Calculated properties

Calculations on orthorhombic ScInSe3 (scandium indium selenide) (Cmc2_1) with r²SCAN+rVV10 yield an energy above hull of 62 meV/atom, a cohesive energy of 4.26 eV/atom and a density of 5.16 g/cm³.

Calculations on monoclinic CaFeO2Cl (C2/m) with r²SCAN+U yield a magnetic moment of 0.0 μB/atom.

With r2SCAN meta-GGA, we obtain for RbSF5 (Pnma) a rms displacement along one axis at 0 K (Rb) of 0.059 Å, a rms displacement along one axis at 0 K (S) of 0.056 Å and a rms displacement along one axis at 0 K (F) of 0.080 Å.

Calculations on monoclinic LiInP2O7 (P2_1) (for T = 600 K) with r2SCAN meta-GGA yield a frequency below which heat is carried in 100 nm grains (50%) of 55 cm-1 and a frequency below which heat is carried in 100 nm grains (90%) of 255 cm-1.